Hg3ZnSe2TeS (Pm), +2% biaxial strain in the (001) plane, other dimensions held
functional: r²SCAN+D3(BJ)
calculated E_gap: 0.00 eV

In3Al2As2Sb3 (Imm2), -1.5% biaxial strain in the (001) plane
functional: MACE-MPA-0 (machine-learned potential)
energy relative to the unstrained structure: 2.452 meV per atom
mean in-plane normal stress in the tension-positive convention: -0.857 GPa

CsCl-type RuSi (Pm-3m)
functional: DFT-LDA
volume: 12.2 Å^3/atom

Ga5P2As3 (I-4m2), -2.4% biaxial strain in the (001) plane
functional: MACE-MPA-0 (machine-learned potential)
volume: 22.0 Å^3/atom

FePSe3 (#148), biaxially strained by -1.2% in the (0001) plane
functional: PBE+D3(BJ)
remark: doubtful
calculated E_gap: 0.00 eV
measured: unstrained FePSe3 (rhombohedral, R-3): optical gap 1.3 eV

MnPtNi6 (Pmm2)
functional: DFT-LDA
remark: doubtful: it includes the strain energy of another functional's geometry
ΔHf: 0.00 eV/atom

hexagonal-diamond Ge, under uniaxial strain of +0.5% in the [11-20] direction
functional: DFT (PBEsol)
lowest zone-center optical phonon frequency (negative if imaginary): 46.49 1/cm

Sn6SSe2Te3 (#5)
functional: DFT (PBE)
ΔHf: -0.33 eV/atom

Sr2AlNbO6 (P4/mmm), -3% biaxial strain in the (100) plane
functional: DFT-LDA
remark: doubtful
hole conductivity effective mass (directional harmonic mean): 1.211 m_0

Ti7V (#187)
functional: GFN1-xTB (tight binding)
remark: without LO-TO splitting
maximum zone-center phonon frequency (no LO-TO splitting): 306 1/cm

CaTiO2Se (#123)
functional: DFT-LDA
ΔHf: -2.53 eV/atom

CoNiSnSi (#99), -1.5% (001) biaxial strain, out-of-plane dimension fixed
functional: r2SCAN meta-GGA
mean Fermi velocity ⟨vF⟩: 3.635 10⁵ m/s
energy relative to the unstrained structure: 6.973 meV per atom
mean in-plane normal stress in the tension-positive convention: -5.372 GPa

RuCo11 (#25), biaxially strained by -2% in the (001) plane
functional: DFT (PBE)
DOS within ~0.4 eV of EF: 1.089 states/eV per atom
spin polarization around the Fermi energy: -31.54 %
maximum atom-resolved spin moment: 1.693 μB
energy relative to the unstrained structure: 11.11 meV per atom
mean in-plane normal stress in the tension-positive convention: -8.415 GPa

CsTlClBr (P4mm)
functional: HSE06 hybrid DFT
calculated lowest direct band-gap energy E_dir: 3.657 eV

MnFe3N (#123), [001], [110] shear strain component = +2.25%
functional: DFT (PBEsol)
DOS within ~0.2 eV of EF: 1.126 states/eV per atom
spin polarization around the Fermi energy: -33.24 %
maximum atom-resolved spin moment: 2.947 μB
energy relative to the unstrained structure: 0.904 meV per atom
shearing stress (τ): 1.243 GPa

La2MnCoSi2 (P-4m2), +2.4% uniaxial strain along [110]
functional: DFT (PBEsol)
unit cell dimension a: 4.106 Å
c-axis length: 6.946 Å
calculated density: 6.351 g/cm3
average nearest-neighbor distance: 2.555 Å
minimum distance from Si to its nearest neighbors: 2.337 Å
maximum distance from Si to its first-shell neighbors: 2.337 Å